At the DFT (r2SCAN) level, S at the Σ5 (210)[001] symmetric tilt grain boundary in fcc Cu (one solute atom per 0.86 nm²) (remark: not checked against measurements) shows an E_seg^FS (substitutional site in bulk Cu → as-cleaved surface site, negative = bound) of -2.48 eV.
At the DFT (r2SCAN) level, palladium at the coincidence-lattice interface of copper (111) with the nitrogen-terminated (0001) face of WC-type TaN (0.66 nm² of interface per solute atom, surface cell ratio 4:3, relative rotation 30°, residual TaN strain -0.6% / -0.6%) (remark: not checked against measurements; an idealized interface, with no sites tried inside the TaN; the fracture surfaces are metastable) shows a free-surface segregation energy in copper, solute on the Cu fracture surface, referenced to a bulk substitutional site (negative if bound) of -0.18 eV.
According to DFT (r2SCAN), Ta impurity at the coincidence interface of (111)-oriented Cu and (0001)-oriented Ru (interfacial solute density of one atom per 0.72 nm², 13:12 surface cells in coincidence at 16.1°, ruthenium layer strained by -2.7% and -2.7%) (remark: not checked against measurements; an idealized interface, with no sites tried inside the Ru; the conductor would break within itself first) has a solute energy on the Ru cleavage surface minus that on a substitutional site in bulk Cu (negative means segregation) of -0.57 eV.
At the DFT (r2SCAN) level, Ti at the coincidence interface of Cu(111) with Ta-terminated trigonal Ta2N(0001) (one solute atom per 0.72 nm², matched at 13:9 surface cells, rotated by 13.9°, Ta2N strained by -1.2% and -1.2%) (remark: not checked against measurements; an idealized interface, with no sites tried inside the Ta2N; the conductor would break within itself first) shows a free-surface segregation energy in copper, solute on the Cu fracture surface, referenced to a bulk substitutional site (negative if bound) of -0.18 eV.
According to DFT (r2SCAN), Zn at the Cu(111)/3C-SiC(111) coincidence interface with Si-terminated SiC (0.72 nm² of interface per solute atom, surface cell ratio 13:9, relative rotation 13.9°, residual SiC strain -1.4% / -1.4%) (remark: not checked against measurements; an idealized interface, with no sites tried inside the SiC; the conductor would break within itself first; includes a transfer of charge that parted faces wouldn't have) has a free-surface segregation energy of a substitutional solute in bulk copper, segregated to the SiC fracture surface (negative if bound) of -0.37 eV.
According to DFT (r2SCAN), Ta at the Cu(111)/β-Si3N4(0001) coincidence interface (0.50 nm² of interface per solute atom, surface cell ratio 9:1, relative rotation 0°, residual Si3N4 strain -0.3% / -0.3%) (remark: not checked against measurements; an idealized interface, with no sites tried inside the Si3N4; the fracture surfaces are metastable; the conductor would break within itself first; includes a transfer of charge that parted faces wouldn't have) has a free-surface segregation energy of a substitutional solute in bulk copper, segregated to the Si3N4 fracture surface (negative if bound) of -1.68 eV.
At the DFT (r2SCAN) level, interfacial F in the Cu(111)/N-TiN(111) coincidence interface (N-terminated TiN) (0.66 nm² of interface per solute atom, surface cell ratio 4:3, relative rotation 30°, residual TiN strain -2.4% / -2.4%) (remark: not checked against measurements; an idealized interface, with no sites tried inside the TiN) shows a free-surface segregation energy of a substitutional solute in bulk copper, segregated to the TiN fracture surface (negative if bound) of -3.52 eV.
According to DFT (r2SCAN), Ru at the coincidence interface of Cu(111) with O-terminated α-quartz SiO2(0001) (one solute atom per 0.66 nm², matched at 4:1 surface cells, rotated by 0°, SiO2 strained by 2.8% and 2.8%) (remark: not checked against measurements; an idealized interface, with no sites tried inside the SiO2; the conductor would break within itself first; the bare oxygen-rich face may have a lower form) has a free-surface segregation energy in copper, solute on the Cu fracture surface, referenced to a bulk substitutional site (negative if bound) of -0.43 eV.
According to DFT (r2SCAN), Co at the Cu(111)/N-terminated wurtzite AlN(000-1) coincidence interface (0.72 nm² of interface per solute atom, surface cell ratio 13:9, relative rotation 13.9°, residual AlN strain -2.2% / -2.2%) (remark: not checked against measurements; an idealized interface, with no sites tried inside the AlN; the fracture surfaces are metastable; the conductor would break within itself first) has a free-surface segregation energy in copper, solute on the Cu fracture surface, referenced to a bulk substitutional site (negative if bound) of -0.01 eV.